Calculated properties

Al-Ni-Pt compound Al3NiPt4 (I4/mmm)
functional: PBEsol
cell volume per atom: 14 Å³ per atom